First-principles data

formula  case  theory  zero-point vibrational energy (ZPVE) correction to the barrier height, measured from the adsorbed state [eV]  ZPE correction to the apparent activation barrier, measured from the separated reactants [eV]  ZPE contribution to the adsorption energy of the precursor state before reaction [eV]  zero-point vibrational energy (ZPVE) correction to the reaction energy between separated reactants and separated products [eV]
α-cristobalite SiO2(101) with 4.9 single silanols per nm²  reaction O-SiMe2(NMe2)* + NH2 → O-SiMe(NMe2)(CH2)* + NH3 (hydrogen abstraction by a radical; following O-H* + SiMe2(NMe2)2 → O-SiMe2(NMe2)* + HNMe2; the grafted Si is bonded to one O of the surface), 1.63 nm² cell  r2SCAN+rVV10  -0.08  -0.02  0.06  0.05
H-covered Si(001)-2×1 with rebonded SB steps  reaction Si3H8(g) + H* → SiH3* + Si2H6(g) (exchange with a surface group; the molecule's Si atom gives one of its own H atoms to the leaving group, and takes the surface's) at a surface Si atom that is rebonded to a step, 4.73 nm² cell  r2SCAN+rVV10  -0.05  -0.02  0.03  0.00